DFT results

rubidium sodium manganese oxide Rb$_{3}$NaMn$_{2}$O$_{8}$ (P$\bar{3}$m1); r2SCAN+U shifted to the HSE06 gap; refractive index at long wavelengths 1.89; electronic permittivity 3.56; refractive index at 589 nm 2.06; birefringence at long wavelengths 0.068; birefringence at 589 nm 0.143; onset of direct absorption at 1 per μm 2.01 eV